{"compound": "GdFe2", "space_group": "Fd-3m, no. 227", "method": "rVV10+U", "remark": "not the ground state", "V/N [A^3/atom]": 16.3}
{"compound": "Ca2InNi2", "space_group": "Immm", "method": "DFT-PBEsol", "theoretical bandgap [eV]": 0.00}
{"compound": "TaWV2Ge2", "space_group": "P4mm", "method": "DFT-PBEsol", "V/N [A^3/atom]": 14.6}
{"compound": "Hf3NbC2Si2", "space_group": "P3m1, no. 156", "method": "PBEsol+SOC", "near-Fermi-level density of states (DOS, window half-width ≈ 0.2 eV) [states/eV per atom]": 0.459}